formula	space group	functional	remark	result
Al5AsSb4	R3m	r2SCAN	-	reciprocal of the direction-averaged inverse hole effective mass 0.217 m_e
AlCdCuS3	No. 8	LDA	-	reciprocal of the direction-averaged inverse hole effective mass 0.896 m_e
InLi2Na3O4	No. 5	WC	-	reciprocal of the direction-averaged inverse hole effective mass 1.673 m_e
ZrSi3Ge4	No. 160	mBEEF	-	reciprocal of the direction-averaged inverse hole effective mass 0.269 m_e
Cu2C4N2H4IBr	No. 1	rVV10	doubtful	reciprocal of the direction-averaged inverse hole effective mass 1.132 m_e
Sr4SeSBr4	C2/m	vdW-DF3-opt2	-	reciprocal of the direction-averaged inverse hole effective mass 0.919 m_e
Al3As2Sb	No. 156	PBEsol+D3	-	reciprocal of the direction-averaged inverse hole effective mass 0.227 m_e; Voigt–Reuss–Hill shear modulus 35.22 GPa; Hill-averaged Young's modulus 89.76 GPa; elastic constant C11 119.0 GPa; elastic constant C12 41.73 GPa
SbAsTeSe2	No. 8	r²SCAN+D3(BJ)	doubtful	reciprocal of the direction-averaged inverse hole effective mass 0.290 m_e